Relaxed structures from a DFT study of Ga on Si's site near the interface of amorphous SiO2 on amorphous InGaZnO4

They can include metastable forms and reference structures, such as a clean host or a free molecule. Learned potentials proposed many of the starting structures, and made any amorphous part.

A periodic cell (Ga21In20O150Si34Zn20, net moment 1 μB), relaxed in r2SCAN:
245
Lattice="11 0 0 0 11 0 0 0 26.3236" pbc="T T T"
O 6.885 4.54 0.041
Si 9.322 10.076 0.102
O 4.742 10.29 0.09
O 7.627 9.963 0.161
O 9.758 0.551 0.437
O 6.717 1.887 0.41
O 1.548 7.473 0.526
Zn 8.84 2.149 0.625
O 4.636 3.755 0.582
Zn 0.451 5.782 0.595
Ga 6.287 0.149 0.732
O 2.161 2.499 0.737
O 2.088 10.421 0.819
In 5.409 5.801 0.949
O 9.547 6.031 1
O 6.642 7.479 1.172
O 10.001 9.041 1.181
In 8.639 7.575 1.917
Ga 0.932 8.727 1.904
Zn 3.009 3.879 1.984
In 1.911 1.002 2.208
O 9.059 3.237 2.196
O 1.076 4.736 2.199
O 6.081 10.78 2.498
O 4.32 5.405 2.696
Zn 4.643 9.373 2.702
O 2.731 8.457 2.832
Ga 10.706 3.616 2.875
O 10.973 7.481 3.088
O 6.021 2.846 3.168
O 0.75 10.245 3.151
O 0.464 2.018 3.331
O 3.532 10.928 3.325
O 3.159 2.535 3.444
Zn 7.879 2.493 3.493
O 8.177 8.547 3.692
Ga 5.583 4.514 3.795
Zn 3.684 6.997 3.755
O 7.043 5.635 3.92
Zn 0.821 5.916 3.908
Zn 7.428 10.291 3.874
In 5.057 1.204 4.009
O 8.577 0.829 4.241
Ga 2.269 9.839 4.155
O 5.157 8.221 4.261
O 10.387 4.535 4.51
In 10.664 0.613 4.667
In 9.982 8.184 4.797
O 2.439 6.136 4.937
Zn 6.852 7.405 4.889
Ga 2.585 2.211 5.176
O 6.184 10.889 5.285
O 1.777 0.561 5.398
In 8.428 4.944 5.389
O 4.798 4.59 5.458
O 7.316 3.157 5.576
O 2.671 9.007 5.71
O 10.578 9.848 5.778
O 4.286 1.89 5.919
O 8.623 6.96 5.869
Zn 5.053 9.313 5.969
O 0.217 7.007 6.105
O 10.132 1.875 6.305
O 1.9 3.562 6.275
Zn 10.903 3.665 6.34
Ga 3.185 4.985 6.282
In 7.95 1.241 6.362
Ga 1.916 7.528 6.525
Ga 5.665 3.51 6.741
O 6.242 7.938 6.934
O 9.477 4.775 7.299
In 2.034 10.491 7.255
O 3.036 6.385 7.448
Ga 10.023 6.633 7.507
O 8.181 10.515 7.497
O 6.171 1.834 7.614
O 4.272 10.142 7.569
Ga 4.549 0.96 7.665
O 6.627 4.912 7.664
Zn 10.058 9.842 7.658
O 4.04 3.912 7.901
Ga 7.537 8.832 7.886
O 2.789 1.267 8.22
O 1.606 8.619 8.184
Zn 10.397 1.668 8.331
O 9.237 8.131 8.293
O 0.357 0.009 8.447
Ga 2.432 3.043 8.443
Zn 5.696 6.602 8.36
O 8.526 2.217 8.454
Ga 7.996 4.024 8.602
O 0.593 3.259 8.721
O 0.381 6.169 8.779
Ga 6.875 1.44 9.41
In 2.317 6.949 9.407
O 4.386 7.615 9.475
Ga 10.805 4.673 9.646
O 6.863 9.06 9.6
O 5.084 0.694 9.679
In 4.785 9.596 9.747
Zn 4.883 4.111 9.834
O 6.661 3.282 9.922
O 8.969 4.894 9.936
Zn 0.972 9.628 9.961
O 3.171 3.047 10.24
O 6.298 6.082 10.433
O 3.519 5.561 10.598
O 2.861 10.116 10.713
O 10.343 10.297 10.796
O 7.73 0.672 10.862
In 3.165 1.122 10.917
In 8.41 9.553 10.889
O 1.438 7.996 11.098
Ga 7.949 5.843 11.221
O 0.601 4.963 11.286
Ga 4.804 6.741 11.317
O 9.809 2.526 11.361
Zn 2.422 4.261 11.551
O 8.998 7.288 11.646
Ga 10.585 0.883 11.733
In 7.783 2.669 11.779
O 1.283 1.596 11.911
O 4.75 8.502 12.024
O 5.739 2.464 12.325
In 0.171 6.894 12.321
Zn 10.691 3.78 12.574
O 7.613 4.64 12.587
In 2.703 8.945 12.743
O 7.612 9.447 12.803
O 3.618 1.067 13.002
O 4.598 5.688 13.104
O 9.938 0.078 13.326
O 2.225 6.859 13.417
Si 5.115 1.49 13.506
O 2.471 4.151 13.479
Ga 5.768 9.157 13.523
O 5.938 0.092 13.641
Zn 7.916 0.208 13.567
O 10.353 5.44 13.589
Zn 8.521 7.856 13.574
O 10.454 8.421 13.615
In 5.936 4.163 13.809
O 1.381 10.238 13.755
O 8.205 2.091 13.948
Si 3.133 5.602 13.917
In 1.887 1.906 13.954
O 10.86 2.645 14.136
Si 10.831 9.917 14.086
O 6.586 7.664 14.255
O 4.063 9.217 14.514
O 5.082 2.501 14.745
Si 9.442 2.535 14.926
Si 9.84 5.442 15.12
O 8.828 6.692 15.297
O 9.069 4.043 15.443
O 3.507 5.627 15.506
O 10.317 10.05 15.635
O 6.639 4.905 15.665
Ga 7.038 6.738 15.737
O 2.151 2.035 15.921
O 0.104 5.568 16.106
Si 4.039 9.684 16.086
O 9.638 1.551 16.189
O 5.367 10.583 16.287
O 2.738 10.537 16.513
Si 9.474 0.001 16.631
O 7.878 10.701 16.558
Si 3.582 5.089 17.045
Si 2.485 1.039 17.114
O 4.514 3.784 17.057
O 4.176 8.451 17.108
Si 6.487 0.151 17.282
O 6.607 7.366 17.318
O 6.337 1.761 17.415
O 2.091 4.809 17.617
Si 0.596 5.433 17.623
Si 5.005 2.536 17.943
O 3.795 1.467 17.987
O 4.324 6.123 18.046
Si 5.161 7.507 17.983
O 9.982 10.753 18.135
O 1.274 1.023 18.185
O 0.633 6.934 18.245
O 10.577 4.52 18.497
O 6.356 10.524 18.773
Si 10.945 0.714 19.015
O 10.062 2.043 19.304
O 5.371 3.092 19.429
O 5.537 8.104 19.456
O 2.586 8.122 19.632
Si 1.156 7.359 19.702
Si 10.328 3.555 19.773
Si 5.762 9.635 19.977
O 0.333 0.001 20.401
O 3.111 3.97 20.429
O 0.126 8.362 20.451
O 4.257 10.021 20.468
O 1.351 6.012 20.567
O 0.641 3.504 20.702
Si 4.694 3.841 20.674
O 9.099 4.095 20.707
O 5.226 5.363 20.878
Si 3.282 8.817 20.932
Si 1.774 4.556 21.095
Si 0.555 9.689 21.299
O 6.674 9.795 21.295
O 3.996 7.643 21.811
O 2.092 9.505 21.78
O 4.954 3.008 22.035
Si 4.987 6.399 22.097
Si 8.808 3.944 22.292
O 6.456 6.955 22.434
O 7.532 2.996 22.543
O 10.715 9.846 22.645
O 1.933 4.702 22.691
Si 6.679 10.357 22.831
O 6.014 0.829 22.937
O 8.864 8.023 22.872
Si 6.089 2.428 23.02
O 10.147 3.41 23.021
O 8.51 5.386 23.037
Si 7.823 6.859 23.241
O 8.251 10.585 23.186
O 4.38 5.54 23.362
Si 9.384 9.468 23.424
Si 2.922 5.04 23.908
O 5.993 9.344 23.865
O 5.773 2.92 24.535
Si 10.56 3.422 24.593
O 2.357 6.325 24.737
O 0.729 2.334 24.836
O 2.963 3.675 24.796
O 7.548 6.899 24.851
O 9.724 9.418 24.997
O 2.985 0.905 25.139
O 2.833 9.069 25.089
O 10.898 4.913 25.185
O 9.125 3.156 25.344
Si 2.24 2.352 25.442
In 8.7 5.254 25.65
Si 2.749 7.557 25.718
In 6.167 8.441 25.66
Si 3.147 10.458 25.91
Si 5.944 3.213 26.114
O 4.301 7.264 26.204

A periodic cell (Ga21In20O150Si34Zn20, charge +1), relaxed in r2SCAN:
245
Lattice="11 0 0 0 11 0 0 0 26.3236" pbc="T T T"
O 4.79 10.31 0.036
Si 9.335 10.101 0.114
O 7.642 9.981 0.186
O 6.749 1.906 0.421
O 9.781 0.566 0.475
O 1.571 7.489 0.518
Zn 8.868 2.173 0.623
O 4.668 3.755 0.572
Zn 0.463 5.795 0.603
Ga 6.304 0.171 0.745
O 2.186 2.523 0.738
O 2.146 10.446 0.824
In 5.42 5.808 0.918
O 9.555 6.043 0.99
O 6.639 7.493 1.159
O 10.022 9.04 1.164
In 8.633 7.589 1.889
Ga 0.945 8.725 1.905
Zn 3.028 3.89 1.988
In 1.93 1.015 2.208
O 9.076 3.256 2.202
O 1.088 4.747 2.209
O 6.077 10.782 2.507
O 4.342 5.412 2.687
Zn 4.657 9.373 2.736
O 2.763 8.457 2.838
Ga 10.723 3.622 2.883
O 0.001 7.484 3.09
O 0.763 10.243 3.149
O 6.032 2.843 3.186
O 0.482 2.023 3.342
O 3.541 10.937 3.355
O 3.168 2.546 3.456
Zn 7.89 2.497 3.481
O 8.184 8.547 3.678
Ga 5.593 4.517 3.795
Zn 3.704 6.992 3.762
O 7.057 5.628 3.932
Zn 0.835 5.917 3.918
Zn 7.447 10.296 3.864
In 5.068 1.207 4.032
O 8.579 0.842 4.24
Ga 2.277 9.835 4.154
O 5.175 8.219 4.308
O 10.407 4.525 4.533
In 10.661 0.623 4.667
In 9.988 8.186 4.782
Zn 6.876 7.402 4.891
O 2.456 6.134 4.95
Ga 2.579 2.207 5.177
O 6.222 10.896 5.304
O 1.753 0.569 5.42
In 8.446 4.931 5.394
O 4.813 4.579 5.465
O 7.324 3.159 5.608
O 2.65 9.016 5.718
O 10.494 9.869 5.782
O 4.269 1.868 5.935
O 8.629 6.952 5.865
Zn 5.103 9.314 6.002
O 0.22 7.017 6.096
O 10.112 1.861 6.334
O 1.909 3.555 6.308
Ga 3.206 4.986 6.294
In 7.931 1.221 6.368
Zn 10.897 3.65 6.362
Ga 1.924 7.522 6.519
Ga 5.689 3.522 6.759
O 6.26 7.958 7.024
O 9.478 4.776 7.331
In 2.025 10.489 7.262
O 3.064 6.398 7.452
Ga 10.013 6.646 7.489
O 6.171 1.848 7.635
O 4.276 10.148 7.574
O 8.128 10.559 7.629
Ga 4.548 0.973 7.675
O 6.62 4.906 7.724
Zn 10.013 9.865 7.661
O 4.044 3.907 7.906
Ga 7.542 8.843 7.997
O 1.611 8.619 8.184
O 2.778 1.252 8.26
O 9.247 8.135 8.301
Zn 10.382 1.658 8.354
Ga 2.418 3.046 8.405
Zn 5.711 6.603 8.41
O 8.522 2.21 8.518
O 0.339 10.992 8.483
O 0.578 3.251 8.721
Ga 7.983 4.013 8.658
O 0.388 6.184 8.762
Ga 6.898 1.41 9.436
In 2.327 6.954 9.395
O 4.385 7.628 9.54
Ga 10.786 4.691 9.599
O 5.083 0.697 9.683
O 6.858 9.033 9.723
In 4.779 9.614 9.713
Zn 4.879 4.079 9.84
Zn 0.87 9.598 9.928
O 6.659 3.255 9.979
O 8.963 4.912 9.971
O 3.146 3.043 10.219
O 6.299 6.083 10.471
O 3.514 5.559 10.602
O 2.852 10.088 10.711
In 3.066 1.109 10.844
O 10.259 10.254 10.851
O 7.648 0.628 10.969
O 1.391 8.014 11.061
In 8.307 9.559 11.103
O 0.572 4.947 11.259
Ga 7.933 5.816 11.274
Ga 4.795 6.731 11.343
O 9.725 2.482 11.393
Zn 2.397 4.252 11.507
O 8.966 7.297 11.727
Ga 10.511 0.85 11.768
O 1.213 1.582 11.897
In 7.722 2.642 11.869
O 4.75 8.464 12.144
In 0.203 6.864 12.287
O 5.682 2.525 12.383
Zn 10.676 3.745 12.522
O 7.593 4.648 12.67
In 2.637 8.995 12.671
O 3.564 1.026 12.933
O 4.616 5.721 13.136
O 7.48 9.216 13.174
O 2.22 6.879 13.339
O 9.796 10.978 13.347
O 2.463 4.161 13.427
Si 5.024 1.496 13.483
O 5.924 0.133 13.6
O 10.395 5.433 13.583
Zn 8.702 7.822 13.647
Ga 5.625 9.261 13.616
O 10.564 8.389 13.678
O 1.329 10.323 13.732
Zn 7.864 0.162 13.901
In 1.884 1.918 13.947
In 5.877 4.114 13.929
Si 3.111 5.618 13.864
O 8.169 2.097 14.057
O 10.83 2.602 14.08
Si 10.817 9.924 14.117
O 3.929 9.356 14.486
O 4.895 2.424 14.767
Si 9.461 2.554 14.952
Si 9.918 5.435 15.111
O 8.8 6.667 15.243
O 6.072 7.787 15.2
O 9.178 4.061 15.503
O 3.364 5.649 15.462
Ga 7.112 6.288 15.747
O 10.303 10.048 15.671
O 6.339 4.772 15.784
O 2.022 2.167 15.938
O 0.121 5.707 16.126
Si 3.887 9.818 16.051
O 9.707 1.578 16.215
O 5.3 10.573 16.291
O 2.601 10.681 16.425
O 7.838 10.824 16.384
Si 9.459 0.041 16.631
O 6.431 7.88 16.694
Si 3.562 5.147 16.981
Si 2.365 1.151 17.114
O 4.291 3.749 17.096
O 3.907 8.562 17.075
Si 6.455 0.231 17.198
O 6.232 1.819 17.33
O 2.115 5.067 17.709
Si 0.573 5.539 17.66
Si 5.05 7.68 17.745
O 4.545 6.178 17.794
Si 4.899 2.543 17.937
O 3.707 1.447 17.998
O 1.158 1.06 18.181
O 9.856 10.787 18.164
O 0.474 7.018 18.317
O 10.587 4.533 18.468
O 6.48 10.619 18.698
Si 10.844 0.749 19.041
O 5.78 8.155 19.104
O 9.978 2.088 19.325
O 5.335 3.085 19.407
O 2.583 8.057 19.601
Si 1.113 7.375 19.747
Si 10.322 3.594 19.769
Si 5.872 9.648 19.83
O 4.326 9.938 20.217
O 0.262 0.041 20.42
O 3.121 4.028 20.434
O 0.155 8.414 20.522
O 1.291 6.014 20.585
O 0.659 3.493 20.662
Si 4.703 3.859 20.664
O 9.131 4.184 20.719
O 5.268 5.376 20.831
Si 3.328 8.824 20.831
Si 1.763 4.563 21.099
O 6.697 9.751 21.201
Si 0.61 9.756 21.321
O 4.101 7.689 21.702
O 2.193 9.612 21.665
O 4.976 3.03 22.022
Si 5.035 6.412 22.056
Si 8.839 3.986 22.303
O 6.508 6.944 22.409
O 7.554 3.045 22.53
O 1.92 4.699 22.693
O 10.846 9.854 22.718
Si 6.755 10.358 22.736
O 6.082 0.83 22.81
O 8.924 8.046 22.856
Si 6.122 2.428 22.985
O 10.177 3.43 23.016
O 8.34 10.605 23.024
O 8.556 5.417 23.078
Si 7.867 6.899 23.245
O 4.371 5.577 23.302
Si 9.446 9.498 23.4
O 6.112 9.36 23.807
Si 2.926 5.069 23.89
O 5.792 2.855 24.517
Si 10.593 3.44 24.591
O 2.37 6.368 24.701
O 0.766 2.356 24.828
O 2.991 3.716 24.796
O 7.58 6.954 24.849
O 9.7 9.479 24.985
O 3.02 0.938 25.134
O 2.852 9.099 25.078
O 10.929 4.931 25.185
O 9.158 3.168 25.338
Si 2.274 2.384 25.442
In 8.724 5.274 25.626
In 6.184 8.482 25.639
Si 2.766 7.584 25.701
Si 3.182 10.488 25.898
Si 5.968 3.212 26.088
O 4.32 7.281 26.171
O 6.891 4.56 26.289

A periodic cell (Ga21In20O150Si34Zn20, charge +1), relaxed in r2SCAN:
245
Lattice="11 0 0 0 11 0 0 0 26.3236" pbc="T T T"
O 6.883 4.546 0.037
Si 9.32 10.093 0.112
O 4.721 10.287 0.139
O 7.625 9.968 0.175
O 6.712 1.894 0.414
O 9.753 0.56 0.489
O 1.551 7.471 0.527
Zn 8.834 2.163 0.615
O 4.636 3.758 0.59
Zn 0.448 5.787 0.583
Ga 6.285 0.156 0.733
O 2.152 2.497 0.744
O 2.061 10.405 0.828
In 5.407 5.808 0.934
O 9.543 6.031 1.003
O 6.626 7.497 1.18
O 10.005 9.044 1.179
In 8.627 7.585 1.894
Ga 0.937 8.747 1.877
Zn 3.026 3.875 1.969
In 1.908 1.003 2.208
O 9.081 3.236 2.202
O 1.088 4.738 2.196
O 6.091 10.799 2.509
O 4.336 5.415 2.699
Zn 4.648 9.382 2.667
O 2.751 8.461 2.824
Ga 10.723 3.619 2.877
O 0.003 7.494 3.085
O 6.046 2.854 3.187
O 0.756 10.251 3.165
O 3.535 10.937 3.328
O 0.498 2.037 3.374
O 3.186 2.546 3.449
Zn 7.897 2.487 3.482
Zn 3.707 7.006 3.744
O 8.186 8.545 3.692
Ga 5.594 4.524 3.792
O 7.056 5.643 3.937
Zn 0.852 5.923 3.871
Zn 7.443 10.294 3.862
In 5.064 1.212 4.003
Ga 2.285 9.825 4.139
O 8.591 0.833 4.252
O 5.17 8.244 4.263
O 10.404 4.54 4.519
In 10.677 0.611 4.672
In 9.998 8.179 4.78
O 2.451 6.151 4.938
Zn 6.864 7.413 4.884
Ga 2.592 2.216 5.168
O 6.215 10.909 5.296
O 1.779 0.574 5.423
In 8.444 4.946 5.385
O 4.812 4.592 5.459
O 7.331 3.16 5.611
O 2.681 9.018 5.711
O 10.556 9.851 5.778
O 4.295 1.887 5.93
O 8.642 6.964 5.891
Zn 5.072 9.323 5.962
O 0.224 7.025 6.113
O 10.126 1.872 6.331
O 1.914 3.56 6.291
Zn 10.913 3.669 6.327
Ga 3.199 4.989 6.278
In 7.928 1.222 6.356
Ga 1.934 7.521 6.492
Ga 5.68 3.512 6.74
O 6.255 7.948 6.94
O 9.481 4.769 7.313
In 2.068 10.495 7.251
O 3.054 6.397 7.44
Ga 10.017 6.646 7.498
O 8.185 10.536 7.549
O 6.186 1.841 7.646
Zn 10.062 9.844 7.645
O 4.3 10.147 7.573
Ga 4.572 0.965 7.662
O 6.62 4.909 7.694
O 4.051 3.918 7.898
Ga 7.543 8.84 7.895
O 1.614 8.638 8.185
O 2.817 1.258 8.264
Zn 10.403 1.673 8.326
Zn 5.683 6.608 8.347
O 9.245 8.145 8.326
Ga 2.445 3.046 8.43
O 0.366 0.015 8.451
O 8.541 2.208 8.511
Ga 8.006 4.023 8.602
O 0.605 3.252 8.732
O 0.379 6.177 8.772
In 2.317 6.953 9.386
Ga 6.9 1.427 9.451
O 4.387 7.622 9.475
Ga 10.801 4.678 9.627
O 6.883 9.061 9.621
O 5.127 0.677 9.719
Zn 4.9 4.132 9.813
In 4.801 9.591 9.759
O 6.672 3.271 9.948
O 8.966 4.899 9.947
Zn 0.981 9.625 9.924
O 3.197 3.055 10.232
O 6.28 6.076 10.431
O 3.501 5.576 10.572
O 2.855 10.114 10.703
O 10.368 10.309 10.774
In 3.166 1.122 10.88
In 8.482 9.452 10.863
O 7.772 0.676 10.959
O 1.408 8.014 11.072
Ga 7.937 5.871 11.207
O 9.837 2.539 11.35
O 0.591 4.968 11.275
Ga 4.79 6.735 11.327
Zn 2.422 4.268 11.515
O 8.98 7.325 11.638
Ga 10.613 0.896 11.722
In 7.815 2.761 11.779
O 1.306 1.6 11.904
O 4.751 8.523 12.011
In 0.181 6.893 12.318
O 5.777 2.516 12.373
Zn 10.716 3.792 12.576
O 7.636 4.695 12.597
In 2.693 8.957 12.716
O 7.644 9.453 12.808
O 3.641 1.061 12.972
O 4.577 5.706 13.072
O 9.918 0.072 13.285
Zn 7.927 0.265 13.406
O 2.455 4.16 13.442
O 2.209 6.872 13.373
Si 5.123 1.497 13.492
Ga 5.729 9.182 13.523
O 5.971 0.101 13.599
O 10.377 5.443 13.587
Zn 8.516 7.88 13.625
O 10.412 8.427 13.589
O 1.346 10.216 13.726
In 1.934 1.97 13.943
O 8.219 2.099 13.93
In 5.971 4.218 13.882
Si 3.119 5.615 13.893
O 10.869 2.615 14.095
Si 10.802 9.92 14.082
O 6.631 7.703 14.184
O 4.056 9.218 14.506
O 5.059 2.495 14.737
Si 9.464 2.532 14.921
Si 9.839 5.444 15.117
O 8.801 6.693 15.23
O 9.109 4.032 15.431
O 3.433 5.636 15.478
O 6.342 5.066 15.648
O 10.265 10.041 15.612
Ga 6.991 6.707 15.727
O 2.157 2.07 15.913
O 0.077 5.625 16.12
Si 4.006 9.701 16.087
O 9.655 1.539 16.169
O 5.344 10.589 16.264
O 2.695 10.565 16.445
Si 9.444 0 16.632
O 7.849 10.732 16.558
Si 3.594 5.117 17.02
Si 2.46 1.049 17.103
O 4.379 3.729 17.072
O 4.094 8.488 17.134
O 6.596 7.626 17.182
Si 6.453 0.164 17.279
O 6.283 1.773 17.398
O 2.1 4.941 17.639
Si 0.579 5.482 17.64
Si 5.179 7.569 17.931
O 3.768 1.414 18.002
Si 4.947 2.526 17.956
O 4.447 6.129 17.954
O 1.227 1.04 18.138
O 9.962 10.748 18.129
O 0.54 6.972 18.284
O 10.588 4.51 18.483
O 6.32 10.544 18.77
Si 10.921 0.72 19.006
O 10.038 2.046 19.298
O 5.332 3.091 19.431
O 5.551 8.108 19.427
Si 1.093 7.368 19.739
O 2.543 8.094 19.655
Si 10.326 3.557 19.767
Si 5.743 9.637 19.97
O 0.349 0.015 20.383
O 3.101 4.04 20.425
O 4.23 10.001 20.447
O 0.085 8.388 20.491
O 1.264 6.014 20.598
O 0.643 3.486 20.692
Si 4.68 3.866 20.674
O 9.104 4.112 20.702
O 5.251 5.373 20.88
Si 3.257 8.806 20.935
Si 1.746 4.566 21.102
Si 0.545 9.719 21.311
O 6.645 9.8 21.296
O 3.991 7.641 21.809
O 2.08 9.509 21.792
O 4.927 3.028 22.036
Si 4.989 6.404 22.099
Si 8.801 3.962 22.285
O 7.513 3.029 22.535
O 6.448 6.975 22.458
O 10.699 9.911 22.65
O 1.915 4.69 22.7
Si 6.655 10.375 22.827
O 5.997 0.85 22.916
O 8.865 8.05 22.882
Si 6.073 2.449 23.008
O 10.136 3.416 23.017
O 8.516 5.406 23.038
Si 7.829 6.88 23.244
O 8.225 10.603 23.189
O 4.37 5.539 23.356
Si 9.373 9.504 23.425
Si 2.916 5.034 23.905
O 5.963 9.381 23.878
O 5.764 2.924 24.533
Si 10.554 3.423 24.586
O 2.352 6.319 24.738
O 0.72 2.334 24.84
O 2.958 3.672 24.805
O 7.558 6.918 24.858
O 9.722 9.46 24.998
O 2.83 9.068 25.094
O 2.975 0.899 25.159
O 10.892 4.914 25.186
O 9.117 3.159 25.338
Si 2.231 2.351 25.445
In 8.7 5.261 25.638
In 6.165 8.447 25.65
Si 2.748 7.552 25.711
Si 3.133 10.451 25.923
Si 5.941 3.218 26.108
O 4.302 7.265 26.195

A periodic cell (Ga21In20O150Si34Zn20, charge +2, net moment 1 μB), relaxed in r2SCAN:
245
Lattice="11 0 0 0 11 0 0 0 26.3236" pbc="T T T"
O 6.893 4.543 0.079
Si 9.34 10.105 0.084
O 7.639 9.986 0.157
O 4.664 10.286 0.272
O 6.705 1.898 0.413
O 9.779 0.559 0.51
Zn 8.843 2.154 0.578
O 4.629 3.776 0.595
Zn 0.464 5.789 0.583
O 1.567 7.462 0.563
Ga 6.287 0.154 0.735
O 2.079 2.513 0.738
O 1.983 10.392 0.828
In 5.442 5.823 0.967
O 9.57 6.01 1.066
O 10.023 9.037 1.135
O 6.709 7.481 1.184
Zn 3.024 3.907 1.916
Ga 0.914 8.794 1.872
In 8.697 7.597 1.965
In 1.839 1.021 2.186
O 9.161 3.169 2.2
O 1.097 4.769 2.231
O 6.095 10.861 2.525
Zn 4.572 9.458 2.585
O 4.339 5.457 2.709
Ga 10.745 3.652 2.929
O 2.647 8.512 2.857
O 10.913 7.556 3.12
O 6.09 2.931 3.215
O 0.697 10.339 3.171
O 3.477 10.978 3.287
Zn 7.911 2.457 3.421
O 3.225 2.588 3.366
O 0.608 2.137 3.565
Zn 3.662 7.055 3.707
Ga 5.588 4.584 3.82
O 8.176 8.592 3.756
In 5.014 1.283 3.909
Zn 0.81 5.991 3.862
O 7.065 5.696 3.965
Zn 7.355 10.32 3.95
O 5.134 8.303 4.167
Ga 2.23 9.897 4.17
O 8.559 0.848 4.291
O 10.355 4.599 4.543
In 10.646 0.625 4.725
O 2.41 6.219 4.933
Zn 6.807 7.461 4.851
In 9.968 8.229 4.867
Ga 2.465 2.286 5.021
O 6.059 10.994 5.319
O 1.817 0.594 5.424
In 8.415 4.999 5.423
O 4.807 4.719 5.484
O 7.266 3.226 5.729
O 2.717 9.047 5.72
O 4.25 2.039 5.814
O 10.791 9.832 5.825
Zn 4.949 9.311 5.903
O 8.616 7.025 6.011
O 1.867 3.597 6.221
Ga 3.146 5.021 6.249
O 0.192 7.032 6.178
O 10.077 1.912 6.346
Zn 10.877 3.702 6.346
In 7.868 1.287 6.39
Ga 1.911 7.559 6.489
Ga 5.612 3.56 6.748
O 6.179 7.948 6.859
O 8.282 10.393 7.11
Ga 4.514 0.964 7.321
In 2.005 10.512 7.26
O 9.41 4.785 7.363
O 3.006 6.409 7.445
Ga 9.984 6.668 7.568
O 4.307 10.172 7.585
O 6.063 1.825 7.738
Ga 7.508 8.865 7.736
Zn 10.09 9.854 7.655
O 6.527 4.911 7.805
O 3.975 3.934 7.864
O 2.872 1.252 8.217
O 1.588 8.648 8.199
Zn 10.338 1.693 8.33
Zn 5.648 6.652 8.306
Ga 2.409 3.014 8.395
O 9.177 8.18 8.448
O 0.346 0.066 8.475
O 8.435 2.163 8.533
Ga 7.969 4.01 8.603
O 0.572 3.264 8.666
O 0.315 6.194 8.856
In 2.313 6.949 9.386
O 6.893 9.337 9.427
O 4.384 7.673 9.455
Ga 6.744 1.473 9.565
Zn 4.834 4.12 9.719
Ga 10.813 4.639 9.672
In 4.793 9.654 9.727
Zn 0.992 9.598 9.948
O 6.599 3.325 10.038
O 8.96 4.768 10.013
O 5.13 0.668 10.097
O 3.125 3.049 10.209
O 6.422 6.34 10.409
O 3.618 5.571 10.544
In 8.557 9.094 10.639
O 2.814 10.099 10.72
O 10.302 10.209 10.699
In 3.145 1.115 10.863
O 7.814 0.854 11.041
O 1.454 7.959 11.102
Ga 7.979 5.857 11.19
O 9.939 2.531 11.332
O 0.684 4.91 11.275
Ga 4.85 6.812 11.253
Ga 10.546 0.801 11.61
Zn 2.554 4.288 11.558
O 9.114 7.226 11.612
In 7.928 2.874 11.785
O 1.269 1.434 11.899
O 4.756 8.544 12.009
In 0.267 6.811 12.358
O 5.752 2.576 12.482
O 7.608 9.358 12.534
Zn 10.992 3.662 12.619
O 7.598 4.762 12.621
In 2.718 8.97 12.711
Zn 7.939 0.217 13.034
O 3.644 1.001 12.987
O 4.627 5.835 13.086
O 9.934 0.017 13.231
O 2.513 4.277 13.45
Si 5.122 1.403 13.475
O 2.235 6.964 13.475
Zn 8.539 7.882 13.546
Ga 5.763 9.174 13.491
O 6.023 0.073 13.577
O 10.422 5.334 13.557
O 10.457 8.379 13.564
O 8.248 2.045 13.805
In 5.922 4.343 13.801
O 1.337 10.222 13.833
Si 3.159 5.695 13.918
In 1.76 1.41 13.974
Si 10.756 9.872 14.075
O 10.909 2.515 14.159
O 6.704 7.825 14.323
O 4.072 9.263 14.499
O 5.193 2.519 14.672
Si 9.431 2.449 14.862
Si 9.862 5.356 15.075
O 8.847 6.623 15.184
O 9.064 3.966 15.354
O 3.606 5.67 15.487
O 10.177 9.981 15.583
O 6.621 4.984 15.657
O 2.434 1.923 15.775
Ga 7.119 6.804 15.786
O 9.545 1.473 16.132
O 0.083 5.507 16.099
Si 4.061 9.669 16.099
O 5.337 10.648 16.275
O 2.741 10.464 16.591
Si 9.406 10.942 16.642
O 7.829 10.623 16.708
O 4.534 3.753 16.987
Si 3.627 5.091 17.021
Si 2.543 1.017 17.095
O 4.275 8.407 17.062
Si 6.437 0.152 17.344
O 6.327 1.772 17.433
O 6.689 7.352 17.387
O 2.127 4.811 17.55
Si 0.61 5.386 17.613
O 1.231 1.145 18.014
O 3.796 1.479 18.025
Si 5.004 2.555 17.972
O 4.393 6.087 18.04
Si 5.214 7.484 18.013
O 10.052 10.714 18.089
O 0.611 6.883 18.235
O 10.633 4.431 18.479
O 6.209 10.555 18.828
Si -0.001 0.709 18.949
O 10.077 1.986 19.316
O 5.343 3.167 19.427
O 5.522 8.101 19.483
Si 1.072 7.326 19.713
O 2.535 8.034 19.672
Si 10.36 3.5 19.78
Si 5.667 9.634 20.035
O 0.529 10.974 20.271
O 3.114 4.123 20.431
O 0.045 8.378 20.395
O 4.148 9.967 20.505
O 1.183 5.995 20.617
O 0.675 3.449 20.712
Si 4.686 3.909 20.693
O 9.116 4.06 20.675
O 5.303 5.391 20.93
Si 3.203 8.743 20.981
Si 1.737 4.573 21.125
Si 0.519 9.692 21.243
O 6.569 9.805 21.357
O 1.997 9.389 21.838
O 3.959 7.6 21.855
O 4.91 3.034 22.032
Si 4.996 6.402 22.155
Si 8.79 3.958 22.257
O 7.499 3.029 22.522
O 6.425 7.028 22.535
O 10.586 9.992 22.502
O 1.92 4.707 22.72
O 8.86 8.073 22.876
Si 6.59 10.392 22.885
O 5.946 0.872 22.954
Si 6.057 2.469 23.016
O 10.123 3.43 23.006
O 8.507 5.422 22.952
Si 7.849 6.88 23.237
O 8.159 10.612 23.236
O 4.386 5.513 23.396
Si 9.347 9.543 23.391
Si 2.924 5.016 23.932
O 5.889 9.429 23.963
O 5.768 2.968 24.537
Si 10.54 3.432 24.571
O 0.696 2.327 24.815
O 2.951 3.64 24.808
O 2.38 6.29 24.796
O 7.618 6.902 24.861
O 9.764 9.523 24.953
O 2.838 9.053 25.127
O 2.955 0.883 25.196
O 10.886 4.915 25.193
O 9.1 3.174 25.323
Si 2.197 2.334 25.44
In 8.714 5.267 25.7
In 6.227 8.414 25.664
Si 2.769 7.539 25.752
Si 3.104 10.436 25.961
Si 5.936 3.232 26.117
O 4.329 7.277 26.241
